Computed values

| Compound | Symmetry | Method | Energy of formation [eV/atom] |
|---|---|---|---|
| hafnium tungsten nitride (HfWN2) | #174 | SevenNet-l3i5 (machine-learned potential) | -0.87 |